{"formula": "Cs2PdBr3Cl", "sg": "Amm2", "xc": "optB88-vdW", "heat of formation [eV/atom]": -1.5}
{"formula": "fcc Ni", "case": "+1.6% strain along [001], no Poisson relaxation", "measured": "unstrained Ni (fcc, Fm-3m): ordered moment 0.6 μB (for Ni, 0 K, neutron diffraction)", "xc": "DFT (PBE)", "density of states within about 0.2 eV of the Fermi energy [states/eV per atom]": 1.575, "mean Fermi speed [10⁵ m/s]": 2.971, "DOS spin polarization near EF [%]": -78.52, "maximum atom-resolved spin moment [Bohr magnetons]": 0.644}
{"formula": "antiperovskite Mn₃ZnC", "sg": "Pm3̄m, cubic", "xc": "SevenNet-0 (machine-learned potential)", "V/N [Å³ per atom]": 12}
{"formula": "Hf3 N4", "sg": "I4̄3d, cubic", "xc": "DFT (r2SCAN)", "G_VRH [GPa]": 31.98, "Hill Young's modulus EH [GPa]": 89.52, "elastic constant C11 [GPa]": 168.1, "elastic constant C12 [GPa]": 139.2, "elastic constant C44 [GPa]": 54.07}